Relaxed structures from a DFT study of Hf on Si's site near the interface of orthorhombic Hf0.5Zr0.5O2(100) on amorphous SiO2

They can include metastable forms and reference structures, such as a clean host or a free molecule. Learned potentials proposed many of the starting structures, and made any amorphous part.

A periodic cell (Hf26O174Si36Zr25, charge +1, net moment 1 μB), relaxed in r2SCAN:
261
Lattice="11.3069 0 0 0.0483 11.343 0 0 0 25.8547" pbc="T T T"
O 8.387 5.86 0.004
O 9.559 8.113 0.067
O 11.179 10.2 0.079
O 6.693 1.032 0.183
O 4.612 7.768 0.223
O 9.26 1.873 0.34
O 0.333 6.752 0.303
O 7.069 8.772 0.288
O 2.425 10.876 0.348
O 4.815 4.157 0.42
Hf 0.978 4.916 0.947
Zr 2.379 1.824 0.965
Zr 9.015 4.124 0.962
Zr 4.525 5.918 1.223
Zr 11.259 8.522 1.249
Zr 6.817 10.682 1.308
Hf 10.434 0.57 1.446
Hf 5.841 2.787 1.361
Hf 8.137 7.383 1.425
Hf 3.594 9.533 1.383
O 8.764 10.72 1.738
O 4.205 1.572 1.803
O 1.908 8.454 1.765
O 10.824 3.769 1.912
O 6.427 6.26 1.897
O 7.622 3.323 2.433
O 1.953 3.407 2.429
O 0.901 1.072 2.472
O 5.311 10.12 2.504
O 3.111 5.59 2.569
O 8.78 5.625 2.601
O 9.84 7.901 2.589
O 11.001 10.207 2.708
O 6.455 1.037 2.755
O 4.129 7.94 2.757
O 0.635 6.206 2.913
O 5.229 3.986 3.035
O 7.438 8.693 2.983
O 2.991 10.728 3.04
O 9.755 1.608 3.112
Zr 0.206 2.853 3.645
Zr 2.365 7.323 3.639
Zr 4.629 0.571 3.709
Zr 6.973 5.115 3.67
Zr 9.229 9.689 3.75
Hf 7.926 1.827 4.032
Hf 3.379 4.09 4.001
Hf 10.239 6.303 4.034
Hf 5.634 8.584 4.044
Hf 1.201 10.9 4.02
O 3.438 2.007 4.454
O 10.29 4.248 4.532
O 5.791 6.536 4.519
O 1.22 8.806 4.471
O 8.052 11.111 4.531
O 0.463 1.289 5.054
O 7.256 3.563 5.074
O 2.729 5.819 5.087
O 9.535 8.095 5.078
O 5.027 10.352 5.076
O 1.634 3.567 5.232
O 8.428 5.832 5.241
O 6.123 1.308 5.325
O 3.92 8.086 5.322
O 10.695 10.386 5.284
O 4.632 4.252 5.714
O 0.167 6.534 5.701
O 6.945 8.827 5.706
O 2.445 11.091 5.719
O 9.128 2.018 5.768
Zr 2.275 1.819 6.314
Zr 9.068 4.091 6.328
Zr 4.544 6.346 6.323
Zr 0.047 8.634 6.296
Zr 6.827 10.911 6.325
Hf 10.332 0.642 6.641
Hf 8.096 7.427 6.626
Hf 3.623 9.691 6.649
Hf 5.817 2.901 6.684
Hf 1.324 5.141 6.668
O 6.402 6.236 7.129
O 1.896 8.567 7.131
O 4.112 1.738 7.188
O 10.921 3.985 7.172
O 8.656 10.834 7.18
O 0.801 1.134 7.613
O 7.592 3.443 7.739
O 3.102 5.666 7.695
O 9.875 7.957 7.656
O 5.39 10.237 7.692
O 11.01 10.226 7.841
O 1.966 3.401 7.948
O 8.754 5.698 7.865
O 4.248 7.99 7.899
O 6.508 1.169 7.978
O 0.722 6.274 8.345
O 7.494 8.56 8.349
O 9.741 1.763 8.431
O 5.203 3.969 8.424
O 3.042 10.83 8.39
Zr 6.919 5.232 8.947
Zr 2.48 7.441 8.907
Zr 9.193 9.745 8.915
Zr 4.732 0.648 8.992
Zr 0.154 2.9 8.98
Hf 10.189 6.434 9.207
Hf 1.194 10.843 9.16
Hf 5.68 8.716 9.322
Hf 7.91 1.943 9.373
Hf 3.394 4.049 9.378
O 5.674 6.62 9.7
O 1.188 8.785 9.651
O 10.282 4.371 9.832
O 3.509 1.982 9.995
O 8.256 11.29 9.971
O 0.613 1.23 10.122
O 2.708 5.84 10.275
O 9.591 8.171 10.253
O 5.125 10.474 10.291
O 7.279 3.717 10.432
O 8.392 5.995 10.429
O 10.693 10.399 10.375
O 6.166 1.469 10.64
O 3.876 8.216 10.564
O 1.588 3.561 10.652
O 11.304 6.566 11.028
O 7.012 8.967 10.959
O 4.644 4.311 11.06
O 2.24 10.849 11.134
O 9.149 2.222 11.156
Zr 2.174 1.556 11.541
Zr 9.021 4.3 11.526
Zr 4.441 6.419 11.478
Zr 0.137 8.689 11.464
Hf 9.996 0.432 11.685
Zr 6.739 10.976 11.707
Hf 1.22 5.292 11.882
Hf 8.235 7.584 11.87
Hf 5.887 3.06 12.135
O 6.377 6.409 12.173
O 1.834 8.242 12.298
Hf 3.361 9.529 12.322
O 10.861 4.017 12.516
O 0.274 1.498 12.606
O 8.471 11.119 12.606
O 2.999 5.819 12.865
O 9.9 8.209 12.903
O 3.479 0.995 12.983
O 8.769 5.832 13.028
O 10.998 10.355 12.952
O 5.179 10.396 13.114
O 6.086 1.284 13.16
O 7.433 3.834 13.242
O 4.606 7.775 13.2
O 1.879 3.283 13.314
Si 0.262 2.887 13.412
O 4.524 3.448 13.592
Si 6.097 7.274 13.592
O 7.287 8.319 13.554
Si 4.8 0.508 13.812
O 0.788 5.876 13.803
Si 10.362 9.308 14.031
Si 7.787 5.175 14.171
O 2.716 9.883 14.183
Si 3.16 3.525 14.416
Si 2.268 6.138 14.356
O 6.467 6.052 14.635
O 10.93 2.648 14.824
O 0.327 8.739 14.834
O 9.231 9.637 15.133
O 2.876 4.898 15.211
O 2.55 7.459 15.216
Si 1.898 8.947 15.198
O 4.774 0.655 15.437
O 2.908 2.362 15.51
O 8.65 4.968 15.515
O 0.351 0.252 15.928
Si 11.055 1.728 16.145
Si 4.146 1.829 16.398
O 9.527 7.347 16.407
O 9.536 1.554 16.648
O 5.155 3.109 16.568
Si 9.258 8.941 16.609
Si 9.424 5.763 16.709
O 1.821 9.568 16.715
O 10.841 5.016 16.952
Si 0.564 10.496 17.137
O 0.623 2.614 17.169
O 7.852 9.159 17.415
O 10.491 9.656 17.398
O 7.582 3.068 17.474
Si 6.094 3.558 17.811
O 3.687 1.408 17.903
Si 8.824 2.185 17.948
Si 11.233 3.82 17.984
O 8.705 5.572 18.132
O 6.147 5.147 18.169
O 0.779 0.027 18.483
O 9.928 3.128 18.699
O 8.266 0.951 18.807
Si 7.214 8.924 18.898
O 1.004 4.369 19.03
Si 7.394 5.807 19.012
O 5.562 2.747 19.105
O 5.62 9.154 19.162
O 7.374 7.379 19.303
Si 4.247 1.847 19.377
O 1.684 6.959 19.421
O 7.977 9.911 19.926
O 0.658 9.315 19.953
Si 0.41 10.904 19.975
Si 8.58 0.031 20.085
Si 1.397 5.5 20.076
O 4.673 0.527 20.179
O 3.258 8.968 20.273
O 10.195 11.217 20.308
O 3.287 2.648 20.434
O 7.491 5.064 20.442
Si 1.807 8.282 20.355
Si 4.844 8.905 20.571
O 2.72 5.12 20.902
O 1.209 0.309 21.111
O 0.205 5.66 21.17
O 8.006 0.825 21.346
O 5.12 4.287 21.304
O 5.2 7.495 21.305
Si 3.582 3.893 21.459
Si 6.626 4.615 21.723
O 5.268 9.986 21.711
Si 4.753 0.182 21.762
O 1.454 7.866 21.895
O 7.34 3.291 22.306
Si 0.461 6.679 22.399
O 3.354 0.306 22.516
Si 7.285 1.687 22.464
Si 1.771 0.545 22.59
O 5.756 1.173 22.552
O 6.502 5.817 22.826
Si 5.394 7.011 22.837
O 10.358 7.077 23.036
O 3.303 3.686 23.053
O 1.422 2.026 23.154
O 3.963 6.538 23.448
O 1.34 5.993 23.61
O 1.221 10.837 23.689
O 8.098 1.378 23.832
O 5.941 8.206 23.804
Si 2.477 2.809 24.142
Si 2.632 6.662 24.36
O 2.287 8.242 24.76
Hf 10.076 6.476 24.9
O 3.318 1.746 25.005
Si 7.893 1.873 25.326
Si 5.67 8.709 25.301
Si 1.096 11.044 25.275
O 1.795 3.537 25.488
O 10.593 4.615 25.502
O 7.362 3.369 25.651
O 5.102 10.169 25.736
O 0.55 1.175 25.787
O 2.753 5.941 25.798

A periodic cell (Hf26O174Si36Zr25), relaxed in r2SCAN:
261
Lattice="11.3069 0 0 0.0483 11.343 0 0 0 25.8547" pbc="T T T"
O 2.937 5.95 0.026
O 6.672 0.993 0.184
O 7.771 5.83 0.155
O 4.924 7.646 0.237
O 9.249 1.865 0.32
O 7.228 8.879 0.295
O 2.411 10.888 0.323
O 4.912 4.168 0.388
O 0.323 6.44 0.365
Zr 9.006 4.156 0.845
Zr 2.327 1.759 0.932
Zr 11.24 8.229 0.979
Hf 3.475 9.278 1.078
Hf 1.353 5.022 1.173
Hf 5.844 2.749 1.327
Zr 4.636 5.856 1.309
Zr 6.77 10.663 1.34
Hf 10.411 0.518 1.399
Hf 8.111 7.372 1.462
O 10.888 3.876 1.691
O 8.741 10.749 1.738
O 4.165 1.598 1.772
O 1.77 8.411 1.845
O 6.385 6.474 2.196
O 0.838 1.077 2.412
O 7.568 3.33 2.403
O 5.201 10.024 2.386
O 1.967 3.309 2.505
O 3.011 5.527 2.505
O 9.871 7.895 2.486
O 8.779 5.618 2.58
O 4.055 7.857 2.682
O 10.981 10.225 2.675
O 6.394 0.996 2.77
O 9.727 1.669 3.036
O 5.188 4.107 2.972
O 0.661 6.153 3.031
O 7.442 8.789 2.967
O 2.918 10.728 2.976
Zr 0.137 2.859 3.544
Zr 4.503 0.475 3.621
Zr 6.986 5.107 3.679
Zr 2.325 7.356 3.657
Zr 9.256 9.698 3.684
Hf 5.604 8.514 3.941
Hf 7.891 1.809 4.007
Hf 3.366 4.062 4.015
Hf 10.222 6.301 4.007
Hf 1.165 10.891 3.953
O 3.481 2.004 4.465
O 10.255 4.242 4.486
O 1.207 8.82 4.503
O 8.101 11.124 4.521
O 5.764 6.51 4.602
O 0.45 1.299 4.99
O 9.529 8.083 5.024
O 5.035 10.305 4.995
O 7.231 3.539 5.068
O 2.732 5.805 5.078
O 1.617 3.56 5.231
O 8.409 5.822 5.234
O 3.885 8.083 5.277
O 10.683 10.382 5.279
O 6.146 1.278 5.351
O 9.131 2.027 5.734
O 4.621 4.232 5.722
O 0.138 6.526 5.714
O 6.926 8.803 5.658
O 2.46 11.104 5.674
Zr 2.258 1.812 6.27
Zr 9.057 4.078 6.309
Zr 4.532 6.346 6.309
Zr 11.335 8.63 6.28
Zr 6.822 10.871 6.268
Hf 10.319 0.64 6.596
Hf 1.314 5.134 6.646
Hf 8.071 7.428 6.596
Hf 3.61 9.69 6.598
Hf 5.807 2.87 6.669
O 6.392 6.248 7.149
O 1.884 8.572 7.122
O 4.087 1.742 7.19
O 10.905 3.986 7.155
O 8.641 10.848 7.171
O 0.781 1.131 7.58
O 9.841 7.966 7.635
O 5.363 10.243 7.648
O 7.582 3.439 7.728
O 3.082 5.659 7.695
O 10.995 10.225 7.832
O 1.946 3.399 7.947
O 8.744 5.694 7.854
O 4.237 7.989 7.877
O 6.486 1.17 8.001
O 0.709 6.286 8.338
O 7.473 8.588 8.323
O 9.725 1.769 8.416
O 5.198 3.972 8.428
O 3.024 10.826 8.367
Zr 6.907 5.232 8.929
Zr 2.466 7.445 8.884
Zr 9.177 9.761 8.892
Zr 4.706 0.648 8.965
Zr 0.136 2.9 8.957
Hf 1.18 10.85 9.136
Hf 10.174 6.443 9.182
Hf 5.666 8.723 9.296
Hf 7.893 1.946 9.361
Hf 3.382 4.055 9.357
O 1.184 8.796 9.648
O 5.671 6.632 9.701
O 10.278 4.381 9.819
O 3.502 1.988 9.988
O 8.253 11.3 9.976
O 0.611 1.236 10.108
O 9.579 8.181 10.235
O 2.704 5.848 10.267
O 5.123 10.478 10.269
O 7.274 3.722 10.435
O 8.384 6.003 10.418
O 10.685 10.411 10.367
O 1.579 3.571 10.648
O 3.864 8.223 10.56
O 6.161 1.476 10.661
O 7 8.974 10.947
O 11.293 6.58 11.015
O 9.152 2.236 11.148
O 4.632 4.313 11.065
O 2.249 10.864 11.13
Zr 0.122 8.699 11.447
Zr 2.17 1.573 11.526
Zr 9.022 4.31 11.509
Zr 4.442 6.422 11.465
Hf 9.983 0.446 11.675
Zr 6.724 10.988 11.7
Hf 8.225 7.592 11.846
Hf 1.217 5.309 11.862
Hf 5.891 3.075 12.136
O 6.377 6.401 12.175
O 1.813 8.262 12.3
Hf 3.351 9.53 12.303
O 10.863 4.035 12.505
O 0.265 1.518 12.61
O 8.457 11.14 12.603
O 2.987 5.849 12.854
O 9.886 8.223 12.89
O 10.979 10.372 12.948
O 3.47 1.05 12.993
O 8.779 5.846 13.017
O 5.149 10.425 13.108
O 6.079 1.303 13.178
O 4.61 7.777 13.199
O 1.892 3.309 13.303
O 7.448 3.844 13.251
Si 0.276 2.915 13.401
O 7.281 8.331 13.537
O 4.542 3.486 13.615
Si 6.102 7.274 13.586
Si 4.781 0.537 13.815
O 0.776 5.898 13.791
Si 10.342 9.322 14.019
Si 7.814 5.188 14.169
O 2.703 9.908 14.169
Si 2.254 6.171 14.341
Si 3.164 3.56 14.412
O 6.497 6.067 14.642
O 10.992 2.731 14.841
O 0.307 8.77 14.837
O 9.207 9.628 15.13
O 2.871 4.937 15.2
O 2.526 7.491 15.211
Si 1.88 8.984 15.188
O 4.752 0.687 15.449
O 2.911 2.417 15.533
O 8.695 4.992 15.512
O 0.366 0.317 15.906
Si 11.096 1.8 16.153
Si 4.139 1.863 16.42
O 9.552 7.363 16.454
O 9.565 1.625 16.624
O 5.168 3.125 16.615
Si 9.26 8.957 16.616
Si 9.456 5.773 16.725
O 1.806 9.623 16.702
O 10.871 5.041 17.021
Si 0.552 10.561 17.12
O 0.646 2.667 17.213
O 7.852 9.155 17.436
O 10.48 9.717 17.383
O 7.589 3.044 17.516
O 3.688 1.46 17.94
Si 6.111 3.548 17.859
Si 8.854 2.175 17.956
Si 11.239 3.841 18.063
O 8.71 5.544 18.131
O 6.16 5.135 18.232
O 0.723 0.148 18.44
O 9.927 3.121 18.738
O 8.358 0.891 18.779
Si 7.234 8.904 18.925
Si 7.427 5.793 19.039
O 5.599 2.739 19.167
O 0.931 4.357 19.197
O 5.64 9.092 19.226
O 7.439 7.363 19.328
Si 4.27 1.851 19.424
O 1.546 6.93 19.521
O 0.859 9.419 19.793
O 7.995 9.895 19.948
Si 0.474 10.966 19.943
Si 8.691 11.339 20.083
O 4.652 0.483 20.172
Si 1.397 5.481 20.233
O 10.246 11.128 20.343
Si 1.773 8.27 20.406
O 3.317 8.735 20.401
O 3.391 2.675 20.531
O 7.552 5.051 20.474
Si 4.899 8.812 20.653
O 2.854 5.165 20.843
O 1.252 0.399 21.074
O 8.065 0.827 21.317
O 5.423 7.448 21.39
Si 3.639 3.952 21.531
O 5.191 4.378 21.499
O 0.37 5.579 21.476
Si 4.751 0.16 21.763
Si 6.741 4.587 21.779
O 5.256 9.955 21.757
O 1.219 8.031 21.9
O 7.428 3.246 22.327
O 3.365 0.337 22.52
O 5.788 1.162 22.496
Si 7.329 1.633 22.463
Si 1.781 0.593 22.583
Si 0.493 6.754 22.611
O 6.8 5.816 22.927
Si 5.584 7.003 22.935
O 1.418 2.069 23.146
O 3.25 3.783 23.095
O 10.313 7.017 23.131
O 4.159 6.679 23.598
O 1.22 10.844 23.623
O 1.562 6.346 23.747
O 8.094 1.271 23.836
O 6.319 8.142 23.844
Si 2.422 2.88 24.172
Hf 8.94 6.313 24.392
Si 2.824 6.933 24.582
O 9.768 4.68 24.915
O 3.288 1.798 24.989
O 2.644 8.441 25.134
Si 1.077 10.951 25.221
Si 7.883 1.816 25.32
Si 5.857 8.69 25.3
O 1.718 3.562 25.525
O 7.315 3.296 25.598
O 5.142 10.095 25.612
O 0.495 1.074 25.727
O 9.454 7.695 25.738
O 11.185 10.035 25.822

A periodic cell (Hf26O174Si36Zr25, charge +2), relaxed in r2SCAN:
261
Lattice="11.3069 0 0 0.0483 11.343 0 0 0 25.8547" pbc="T T T"
O 8.792 5.691 0.04
O 2.83 5.925 0.006
O 6.772 1.018 0.135
O 11.296 10.173 0.091
O 4.871 7.624 0.186
O 7.243 8.736 0.23
O 9.332 1.876 0.338
O 4.908 4.123 0.343
O 2.574 11.05 0.29
O 0.374 6.634 0.57
Zr 2.303 1.76 1.075
Zr 9.107 4.012 1.117
Zr 4.668 5.831 1.226
Hf 3.573 9.346 1.159
Zr 6.841 10.639 1.245
Hf 5.903 2.766 1.323
Hf 1.375 5.069 1.331
Hf 8.287 7.304 1.348
Zr 11.333 8.518 1.26
Hf 10.446 0.521 1.423
O 4.226 1.584 1.637
O 8.797 10.695 1.708
O 10.993 3.865 1.847
O 6.599 6.16 1.806
O 1.897 8.476 1.975
O 7.662 3.303 2.446
O 5.328 10.059 2.408
O 0.887 1.058 2.453
O 2.033 3.313 2.532
O 3.098 5.53 2.518
O 9.918 7.849 2.569
O 6.455 1.02 2.72
O 8.861 5.578 2.653
O 4.196 7.86 2.674
O 11.017 10.186 2.719
O 7.504 8.614 2.927
O 9.777 1.668 3.049
O 5.255 4.046 2.956
O 2.999 10.749 2.956
O 0.759 6.125 3.071
Zr 4.622 0.491 3.626
Zr 0.212 2.83 3.683
Zr 7.038 5.111 3.684
Zr 2.475 7.359 3.722
Zr 9.249 9.638 3.745
Hf 7.936 1.788 4.042
Hf 3.46 4.046 4.046
Hf 5.693 8.568 3.973
Hf 1.251 10.846 4.019
Hf 10.284 6.286 4.081
O 3.538 1.984 4.44
O 10.331 4.223 4.537
O 5.823 6.518 4.467
O 1.281 8.796 4.535
O 8.098 11.081 4.494
O 0.509 1.254 5.025
O 5.072 10.327 5.014
O 7.293 3.539 5.059
O 2.8 5.782 5.094
O 9.579 8.065 5.077
O 6.199 1.274 5.334
O 1.687 3.53 5.251
O 8.478 5.805 5.258
O 3.957 8.071 5.274
O 10.728 10.356 5.293
O 9.181 1.991 5.737
O 4.705 4.229 5.71
O 0.205 6.513 5.742
O 6.99 8.796 5.654
O 2.505 11.076 5.688
Zr 2.315 1.785 6.322
Zr 4.584 6.332 6.33
Zr 0.075 8.619 6.333
Zr 6.86 10.872 6.315
Zr 9.098 4.059 6.353
Hf 10.361 0.611 6.648
Hf 8.123 7.407 6.638
Hf 3.657 9.673 6.643
Hf 5.862 2.855 6.695
Hf 1.365 5.113 6.69
O 6.437 6.21 7.114
O 1.938 8.554 7.141
O 4.146 1.717 7.183
O 10.954 3.964 7.172
O 8.686 10.808 7.169
O 0.836 1.107 7.603
O 7.627 3.411 7.737
O 3.147 5.646 7.695
O 9.897 7.931 7.664
O 5.414 10.218 7.662
O 8.775 5.673 7.875
O 4.287 7.965 7.87
O 11.034 10.205 7.857
O 6.536 1.144 7.99
O 1.996 3.378 7.958
O 7.51 8.55 8.324
O 9.766 1.741 8.421
O 5.235 3.935 8.427
O 0.759 6.246 8.361
O 3.067 10.809 8.373
Zr 2.514 7.422 8.917
Zr 9.213 9.725 8.931
Zr 4.761 0.63 9
Zr 0.18 2.879 8.992
Zr 6.942 5.201 8.963
Hf 10.218 6.402 9.22
Hf 1.227 10.814 9.18
Hf 5.706 8.689 9.321
Hf 7.939 1.915 9.393
Hf 3.426 4.02 9.394
O 5.698 6.595 9.691
O 1.207 8.756 9.656
O 10.297 4.34 9.831
O 3.531 1.955 9.999
O 8.278 11.266 9.969
O 0.629 1.206 10.128
O 2.733 5.816 10.279
O 9.608 8.145 10.252
O 5.159 10.449 10.269
O 7.303 3.692 10.439
O 8.415 5.968 10.441
O 10.714 10.376 10.389
O 3.897 8.193 10.547
O 6.189 1.442 10.655
O 1.613 3.539 10.655
O 7.041 8.943 10.94
O 11.314 6.538 11.039
O 4.668 4.288 11.071
O 2.26 10.825 11.134
O 9.172 2.197 11.166
Zr 9.037 4.279 11.547
Zr 4.453 6.397 11.484
Zr 0.144 8.66 11.477
Zr 2.187 1.541 11.552
Hf 10.024 0.409 11.706
Zr 6.753 10.947 11.716
Hf 1.247 5.276 11.898
Hf 8.247 7.558 11.877
Hf 5.901 3.033 12.166
O 6.386 6.403 12.17
O 1.845 8.2 12.291
Hf 3.36 9.497 12.345
O 10.887 4.003 12.505
O 0.289 1.484 12.634
O 8.485 11.099 12.605
O 3.026 5.808 12.884
O 9.903 8.187 12.908
O 3.49 0.971 12.981
O 11.005 10.326 12.968
O 8.775 5.81 13.053
O 5.182 10.369 13.104
O 6.096 1.252 13.178
O 4.61 7.769 13.193
O 1.902 3.275 13.309
O 7.44 3.82 13.265
Si 0.285 2.885 13.423
O 7.289 8.317 13.543
O 4.532 3.417 13.607
Si 6.101 7.27 13.59
Si 4.803 0.475 13.815
O 0.81 5.855 13.812
Si 10.35 9.285 14.047
Si 7.785 5.167 14.2
O 2.695 9.86 14.185
Si 3.169 3.5 14.436
Si 2.285 6.125 14.379
O 6.456 6.048 14.631
O 10.964 2.72 14.845
O 0.31 8.71 14.851
O 9.208 9.619 15.134
O 2.892 4.878 15.226
O 2.54 7.453 15.242
Si 1.875 8.94 15.22
O 4.745 0.593 15.437
O 2.883 2.323 15.511
O 8.608 4.983 15.573
O 0.298 0.33 15.946
Si 11.022 1.815 16.181
Si 4.118 1.766 16.398
O 5.134 3.043 16.52
O 9.462 7.371 16.487
O 9.479 1.694 16.628
Si 9.221 8.975 16.637
O 1.783 9.621 16.71
Si 9.341 5.788 16.794
O 10.761 5.06 17.056
Si 0.528 10.559 17.135
O 0.572 2.684 17.239
O 10.458 9.718 17.391
O 7.825 9.221 17.453
O 7.47 3.045 17.624
Si 5.978 3.605 17.781
O 3.68 1.338 17.91
Si 8.771 2.199 17.987
O 6.042 5.218 17.988
Si 11.153 3.86 18.081
O 8.588 5.585 18.204
O 0.748 0.109 18.474
O 8.324 0.873 18.777
O 9.853 3.138 18.771
Si 7.211 8.983 18.949
Si 7.202 5.84 18.971
O 5.303 2.969 19.103
O 0.87 4.426 19.167
O 7.212 7.41 19.281
O 5.658 9.365 19.263
Si 4.123 1.905 19.384
O 1.598 7.021 19.383
O 0.573 9.349 19.819
O 8.106 9.87 19.975
Si 0.42 10.943 19.96
Si 8.634 0.029 20.107
Si 1.479 5.573 20.085
O 3.214 9.056 20.088
Si 1.767 8.38 20.245
O 4.716 0.724 20.298
O 3.02 2.626 20.361
O 7.077 5.048 20.374
O 10.253 11.335 20.416
O 2.969 5.199 20.58
Si 4.756 9.03 20.573
O 1.367 0.166 21.095
O 7.978 0.851 21.309
O 5.08 7.603 21.292
Si 3.371 3.862 21.381
O 0.553 5.685 21.418
O 4.945 3.86 21.641
Si 6.407 4.523 21.74
O 1.473 8.085 21.823
O 5.01 10.077 21.795
Si 4.738 0.327 21.868
O 7.352 3.319 22.274
Si 7.34 1.716 22.471
Si 0.553 6.923 22.454
Si 1.778 0.536 22.592
O 3.377 0.679 22.661
O 5.857 1.126 22.713
O 2.623 3.882 22.831
O 6.228 5.769 22.774
Si 5.282 7.087 22.811
O 10.359 7.129 22.987
O 1.117 1.892 23.16
O 3.846 6.833 23.533
O 6.074 8.19 23.723
O 1.345 10.761 23.682
O 8.238 1.457 23.803
Si 1.571 3.259 23.89
O 0.134 4.147 23.947
O 1.266 6.643 23.93
Si 2.7 7.058 24.672
Hf 10.405 6.414 24.847
Si 5.848 8.635 25.237
Si 7.97 1.89 25.303
O 11.082 4.436 25.341
O 2.565 8.534 25.314
Si 1.189 11.016 25.253
O 2.135 3.186 25.437
O 7.445 3.371 25.689
O 5.219 10.075 25.653
O 0.569 1.133 25.762
O 9.727 8.023 25.825
